With rev-vdW-DF2, we obtain for the C(CH)CHCHCHCH ring adsorbed on Ir(100) a minimum adsorbate–surface C–Ir distance of 2.08 Å and a longest C–C bond in the adsorbed species of 1.51 Å.